Simulation summary

[PBEsol] CuBSe2 [Pna21], (010) surface, 11.0 Å film: ionization potential = 4.96 eV
[PBEsol+D3(BJ)] monoclinic Zn5MgO6 [P2], neutral Zn vacancy (site 3 of 3), 24-atom supercell: calculated largest eigenvalue gap in the neighborhood of the Fermi level = 1.278 eV, calculated HOMO-LUMO energy gap ΔEHL = 0.000 eV
[HSE06] trigonal In6P2As3Sb [P3m1]: density of electronic states g(E) within roughly 0.4 eV on either side of the Fermi level = 0.377 states/eV per atom
[HISS] Hf6In2S [Fm-3m] (remark: doubtful: the gap is so narrow that the bands may be inverted): electron band mass = 0.30 m_0
[PBEsol] Zr3NbC4 [Cmmm]: density of electronic states g(E) within roughly 0.4 eV on either side of the Fermi level = 0.256 states/eV per atom
[HISS] H3Sn2PCO3Cl2 [P-1]: calculated largest eigenvalue gap in the neighborhood of the Fermi level = 4.575 eV, calculated HOMO-LUMO energy gap ΔEHL = 4.575 eV
[SCAN+rVV10] Cd3Zn2SeTe4 [R3m], (11-20) surface, 8.8 Å film: electron affinity (EA) = 3.85 eV
[r2SCAN+SOC] trigonal Nb2Ta3C2N3 [P3m1]: density of electronic states g(E) within roughly 0.4 eV on either side of the Fermi level = 0.431 states/eV per atom
[PBEsol] trigonal AlTa2Zr2C3 [P3m1], neutral antisite Al on the Ta sublattice (site 4 of 4), 48-atom supercell: density of electronic states g(E) within roughly 0.4 eV on either side of the Fermi level = 0.370 states/eV per atom
[PBEsol+DMFT] tetragonal In2NiRh4Mg [P4/mmm]: highest long-lived on-site d-electron moment in the paramagnetic (PM) phase = 0.751 μ_B, largest unscreened (instantaneous) d-shell local moment = 1.140 μ_B
[PBEsol] tetragonal Ni2PdCo [P4/mmm]: density of electronic states g(E) within roughly 0.4 eV on either side of the Fermi level = 1.192 states/eV per atom, electron spin polarization in an energy window around EF = -58.78 %, highest spin moment of any atom = 1.815 μ_B
[HSE06] rhombohedral Rh9La2Sr [R-3m], neutral La vacancy, 36-atom supercell, referenced to the pure elements (remark: doubtful: it includes the strain energy of another functional's geometry): defect formation energy = 4.70 eV
[LDA+U] monoclinic CrScNa2O4 [P2/m], neutral O vacancy (6-fold site), 32-atom supercell: net spin magnetic moment per cell = 12 μ_B, highest spin moment of any atom = 3.411 μ_B
[r2SCAN+rVV10] ScNi3PtAu [R3m]: mean atomic volume = 13.8 Å³ per atom
[r2SCAN+D3(BJ)] monoclinic Al4GaInSb2As4 [Cm] (remark: doubtful: it includes the strain energy of another functional's geometry): formation energy per atom = -0.40 eV/atom
[PBEsol] orthorhombic CuGeNO(010) surface [Pmc21], 6.7 Å thick: ionization potential = 5.67 eV
[HSE06] Ti2N [P-3m1], neutral Ti interstitial, 27-atom cell: density of electronic states g(E) within roughly 0.4 eV on either side of the Fermi level = 0.484 states/eV per atom
[r2SCAN] tetragonal TaTi4Ge3 [I4/mcm], neutral Ti vacancy, 32-atom supercell, referenced to the pure elements: defect formation energy = 2.60 eV
[LDA] triclinic MnAuK2Br6 [P-1], Pb dopant on a K site, 1 out of 6 (remark: doubtful: it includes the strain energy of another functional's geometry): substitution energy E_sub = 2.18 eV
[HSE06] monoclinic Pd7Pt3(100) surface [C2/m], 20.6 Å thick (remark: doubtful: it includes the strain energy of another functional's geometry): γ_surf = 1.78 J m⁻²
[r2SCAN] monoclinic Co2NbTiSi2 [Cm]: density of electronic states g(E) within roughly 0.4 eV on either side of the Fermi level = 0.573 states/eV per atom, mixing enthalpy with respect to R-3m NbCoSi and R-3m TiCoSi = -2.758 meV atom⁻¹
[PBEsol] BaNiGa3 [I4mm], (100) surface, 11.0 Å film: γ_surf = 0.89 J m⁻²
[MS-B86bl] CaC6 [R-3m], La substituting for Ca, 1 in 8 (remark: doubtful: it includes the strain energy of another functional's geometry): substitution energy E_sub = -0.61 eV
[r2SCAN] cubic In7Y [Fm-3m], Mg dopant on an In site (next to 12 In), 1 out of 28: density of electronic states g(E) within roughly 0.4 eV on either side of the Fermi level = 0.456 states/eV per atom
[vdW-DF2] monoclinic Te3As4 [C2/m]: density of electronic states g(E) within roughly 0.4 eV on either side of the Fermi level = 0.176 states/eV per atom
[r2SCAN+D3(BJ)] CdI2-type silicon disulfide [P-3m1], vanadium dopant on a Si site, 1 out of 9: unit-cell parameter a = 3.291 Å, c-axis length = 5.809 Å, average of the 6 shortest interatomic distances from the doping site = 2.365 Å, ΔV_atom/V_atom = 0.297 %
[SG4] tetragonal CuPt4Y2Ge3 [P-4m2], neutral Pt vacancy (site 2 of 3), 30-atom supercell: density of electronic states g(E) within roughly 0.4 eV on either side of the Fermi level = 0.540 states/eV per atom
[PBEsol] PtCu3 [Pm-3m], (311) surface, 5.5 Å film: γ_surf = 2.10 J m⁻²
[HISS] Li2TlAlSe4 [I-4], neutral Li vacancy (site 1 of 2), 32-atom cell: calculated largest eigenvalue gap in the neighborhood of the Fermi level = 2.038 eV, calculated HOMO-LUMO energy gap ΔEHL = 0.000 eV, net spin magnetic moment per cell = 1 μ_B, highest spin moment of any atom = 0.170 μ_B
[HSE06] tetragonal NiRh5Ir4 [P4/mmm] (remark: doubtful: it includes the strain energy of another functional's geometry): formation energy per atom = -0.01 eV/atom
[r2SCAN] CaPd2Sn [Pmmn], neutral Pd vacancy, 32-atom cell: mean outward NN displacement Δr around the defect = -0.026 Å, maximum atomic displacement in the host lattice = 0.126 Å
[r2SCAN+SOC] rhombohedral Cu8Ag(0001) surface [R-3], 12.5 Å thick (remark: doubtful): density of electronic states g(E) within roughly 0.2 eV on either side of the Fermi level = 0.334 states/eV per atom